DFT results

1. intermetallic Mn<sub>3</sub>FePd<sub>4</sub> (space group P4/mmm): rVV10 (remark: not the ground state) orbital moment m<sub>orb</sub> of the most strongly magnetic element 0.012 μB, VRH Poisson's ratio 0.330, longitudinal wave velocity of the polycrystalline aggregate 4.852 km s⁻¹, polycrystalline transverse sound velocity 2.445 km s⁻¹, Debye temperature (elastic) 330.8 K
2. trigonal BaSrSe2O8 (space group P-3m1, no. 164), cell parameters taken from BaSrS2O8: DFT-PBEsol elastic tensor component C<sub>33</sub> 111.5 GPa, elastic tensor component C<sub>44</sub> 26.25 GPa, VRH Poisson's ratio 0.388, longitudinal wave velocity of the polycrystalline aggregate 4.910 km s⁻¹, polycrystalline transverse sound velocity 2.103 km s⁻¹, Debye temperature (elastic) 276.9 K
3. intermetallic CrAl (space group Pm-3m): DFT-PBEsol (remark: not the ground state) magnetic moment 1.3 μ_B/atom
4. In<sub>4</sub>Ga<sub>4</sub>Se<sub>7</sub>Te (space group P3m1): TM (remark: doubtful: it includes the strain energy of another functional's geometry) E<sub>f</sub> -0.5 eV/atom
5. Li<sub>2</sub>CrCl<sub>4</sub> (lithium chromium chloride) (space group C2/m): DFT-r2SCAN largest on-site spin moment 3.744 μB
6. Al<sub>8</sub>PAs<sub>5</sub>Sb<sub>2</sub> (space group R3m), (11-20) plane strained biaxially by +0.5%: DFT-PBEsol directional harmonic mean hole mass ⟨1/m<sub>h</sub>*⟩⁻¹ 0.270 m_0, E<sub>strain</sub> 0.491 meV atom⁻¹, mean biaxial stress (tension positive) 0.690 GPa
7. U<sub>2</sub>PN<sub>2</sub> (space group I4/mmm): MACE-MPA-0 (machine-learned potential) Hill shear modulus 26.88 GPa, modulus of elasticity (Hill average) 74.71 GPa, elastic tensor component C<sub>11</sub> 227.3 GPa, elastic tensor component C<sub>12</sub> 101.6 GPa, elastic tensor component C<sub>13</sub> 62.50 GPa, elastic tensor component C<sub>33</sub> 148.0 GPa
8. NaNCO (space group R3m), (0001) plane strained biaxially by +2.4%: GW (G₀W₀@PBE) theoretical minimum direct band gap 7.826 eV
9. Sr2La2CuAgO8 (space group Amm2): BEEF-vdW DOS within ~0.4 eV of E<sub>F</sub> 0.241 states/eV per atom
10. tetragonal perovskite KMnF<sub>3</sub> (space group I4/mcm), +3% [001] uniaxial strain: DFT-r2SCAN (remark: not the ground state) magnetic moment 1.0 μ_B/atom
11. K<sub>3</sub>In<sub>2</sub>Br<sub>5</sub> (potassium indium bromide) (space group I4/mmm): DFT-r2SCAN volume 36 Å³/atom
12. CaLa<sub>2</sub>SiO<sub>6</sub> (space group R-3): DFT-PBEsol CBM effective mass 2.58 m_0
13. Ta<sub>2</sub>NbWSe<sub>8</sub> (tantalum niobium tungsten selenide) (space group Pmm2): DFT-HSE06 (remark: doubtful: it includes the strain energy of another functional's geometry) E<sub>f</sub> -0.9 eV/atom
14. La<sub>2</sub>Ni<sub>2</sub>O<sub>5</sub> (lanthanum nickel oxide) (space group C2/c), under an applied pressure of 6 GPa: DFT-r2SCAN largest on-site spin moment 1.569 μB
15. H<sub>8</sub>NC<sub>3</sub>Cl (space group P2<sub>1</sub>/c), uniaxially strained by +2.4% along [010], zero transverse strain: DFT-r2SCAN directional harmonic mean hole mass ⟨1/m<sub>h</sub>*⟩⁻¹ 3.477 m_0
16. intermetallic CoPt<sub>2</sub>Fe (space group P4/mmm): PBEsol+DMFT largest screened d-shell local moment in the paramagnetic phase 2.544 μB, largest instantaneous d-shell magnetic moment 2.800 μB
17. SrMg<sub>2</sub>Sb<sub>2</sub>O<sub>8</sub> (space group P-3): MACE-MPA-0 (machine-learned potential) (remark: without LO-TO splitting) highest optical phonon frequency at Γ 897 cm⁻¹
18. TaCoNi2 (space group P4/mmm): SevenNet-l3i5 (machine-learned potential) Hill shear modulus 65.03 GPa, modulus of elasticity (Hill average) 179.3 GPa, elastic tensor component C<sub>11</sub> 316.3 GPa, elastic tensor component C<sub>12</sub> 232.9 GPa, elastic tensor component C<sub>13</sub> 190.4 GPa, elastic tensor component C<sub>33</sub> 348.2 GPa
19. intermetallic Nb<sub>5</sub>Fe (space group C2/m): DFT-PBEsol DOS within ~0.2 eV of E<sub>F</sub> 0.734 states/eV per atom, spin polarization ratio near the Fermi energy 2.10 %, largest on-site spin moment 0.449 μB
20. intermetallic CrCo<sub>4</sub>Ga<sub>3</sub> (space group P4/mmm), under an applied pressure of 8 GPa: DFT-HSE06 theoretical bandgap energy 0.0 eV
21. C<sub>4</sub>H<sub>7</sub>I<sub>2</sub>NTe<sub>2</sub> (space group Cc), +1.2% [001] uniaxial strain: SevenNet-l3i5 (machine-learned potential) volume 20 Å³/atom
22. In<sub>3</sub>Te<sub>4</sub> (indium telluride) (space group R-3m): rVV10 volume 32 Å³/atom
23. intermetallic PdAu (space group Fd-3m): vdW-DF-C09 (remark: doubtful: it includes the strain energy of another functional's geometry) E<sub>f</sub> 0.0 eV/atom
24. PtCoO<sub>2</sub> delafossite, shear strain of +2.25% between the [1-100] and [0001] directions: DFT-PBEsol DOS within ~0.2 eV of E<sub>F</sub> 0.177 states/eV per atom, average v<sub>F</sub> 6.236 10⁵ m/s, E<sub>strain</sub> 1.349 meV atom⁻¹, τ<sub>shear</sub> 1.903 GPa